First-principles data

| formula | system | functional | remark | result |
|---|---|---|---|---|
| C₂H₂* → 2 CH* on Si-terminated CoSi₂(111) | - | RPBE//rev-vdW-DF2 | not checked against measurements | reaction energy (each species adsorbed separately) 1.93 eV |
| Li + Ba system (two neutral atoms in free space) | zero of energy at infinitely separated atoms, lowest electronic state obtained | scalar-relativistic MP2 | not checked against measurements | interaction energy (1.5 Å apart) 9.532 eV; interaction energy (1.6 Å apart) 7.079 eV; interaction energy (1.8 Å apart) 4.203 eV; interaction energy (2 Å apart) 2.814 eV; interaction energy (2.2 Å apart) 2.106 eV; interaction energy (2.4 Å apart) 1.501 eV |
| CH₃OH* → CH₂OH* + H* on Mo(110) precovered with 2.7 CH₂CHCH₂/nm² | surface cell area 1.12 nm² | harmonic transition-state theory on RPBE//rev-vdW-DF2 | any barrier to entering the layer is left out | log10 of the reaction probability per collision from the gas (300 °C, if the layer doesn't block it) -10.9 |
| SiO₂ on fully relaxed (001) Si₀.₂₅Ge₀.₇₅ | Ge atom (bonded to 1 H at 1.53 Å, 2 Si at 2.37 to 2.43 Å and 1 Ge at 2.45 Å; 1.4 Å into the Si0.25Ge0.75 from the interface) in a stack | HSE06 ΔSCF | atoms' shifts narrowly missed their lab check; one small model of the interface; the alloy is an ordered stand-in | core-level Ge 2p binding-energy shift (relative to the mean line inside the Si0.25Ge0.75) -0.15 eV |
| the reaction AlFI* → AlF* + I* on Al/Ni-terminated NiAl(110) | - | optB88-vdW//rev-vdW-DF2 | the same calculation in rev-vdW-DF2 missed its lab check | activation barrier from the adsorbed reactant 0.21 eV |
| AlH2(iPr-amd) adsorbed on Co(0001) | iPr-amd: N,N'-diisopropylacetamidinate | rev-vdW-DF2 | - | zero-point energy change on adsorption -0.01 eV; net Bader charge on the adsorbate 0.43 e; work function change on adsorption (one adsorbate per 1.33 nm²) -1.45 eV; highest harmonic wavenumber of the adsorbate 3149 cm-1 |
| amorphous InGaZnO4 | Zn atom (bonded to 4 O; 3.23 Å from the defect) at an O vacancy (charge 0; the missing O was bonded to 1 In, 1 Ga and 2 Zn; nearest metals Ga at 1.8 Å, In at 2.3 Å, Zn at 2.5 Å, Zn at 2.5 Å and Zn at 3.2 Å) | DFT-r2SCAN | such values missed their lab check; a learned potential made the glass | quadrupole coupling C_Q of ⁶⁷Zn -16.5 MHz; field-gradient asymmetry η 0.05 |
| bare Ru(0001) against ZrO₂(1̄11) (monoclinic, hydroxylated, 4.5 bridging OH per nm²) | initial uptake of bis(ethylcyclopentadienyl)ruthenium after the inhibitor (dimethylamino)trimethylsilane (100 Pa; a full layer wherever it stays), precursor partial pressure 10 Pa | transition-state theory on optB88-vdW//r²SCAN+rVV10 (no better than guessing on published processes) | r2SCAN+rVV10 missed its lab check on sticking probabilities; first steps on ideal surfaces, not a film's selectivity; this approach missed its lab check on selectivity; uptake on Ru(0001) is rough | log10 of the uptake rate on Ru(0001) over that on ZrO2 (150 °C) 64.1 |